{"formula": "ordered Ge0.25Sn0.75O", "case": "isolated sheet", "xc": "HSE06@PBE", "calculated smallest direct gap [eV]": 3.826}
{"formula": "ordered Si0.75Sn0.25", "sg": "P-4m2", "case": "+1.6% biaxial strain in the (001) plane", "xc": "r²SCAN", "calculated smallest direct gap [eV]": 0.656}
{"formula": "PbTi2SiO8", "sg": "P3m1", "xc": "rVV10", "mean electron effective mass [electron masses]": 0.78}
{"formula": "BaLaCo2O6", "sg": "P4/mmm", "case": "-1% biaxial strain in the (001) plane", "xc": "MACE-MPA-0 (machine-learned potential)", "volume [Å³ per atom]": 12.2}